Calculated properties

- fluorite-type PtSn2 [No. 225], (110) slab, 6.8 Å film: r2SCAN+SOC work function 4.5 eV
- Hf1 Ni1 P1 [No. 194], (11-20) slab, 5.5 Å film: PBEsol work function 4.4 eV
- Ag3 Au2, (0001) film, about 12 Å thick ({111} on the underlying cubic axes), with Cu for the outermost Ag: TASK (remark: doubtful) work function 4.2 eV
- Ti2Cu3Al [P63/mmc], (10-10) surface, 12.8 Å film: r2SCAN+D3(BJ) work function 4.0 eV
- Cu1 La1 Zr1 [No. 63], (001) slab, 7.4 Å film: BLYP work function 2.4 eV
- Al1 Nb1 Rh1 Ru1, (110) film, about 8 Å thick, with Cu for the outermost Al: TM work function 4.6 eV
- TaRu, (010) film, about 10 Å thick, with Ni for the outermost Ru: mBEEF work function 5.0 eV
- Ga2 Pd1 Pt1 Zr2 [No. 187], (11-20) slab, 11.2 Å film: PBEsol work function 4.6 eV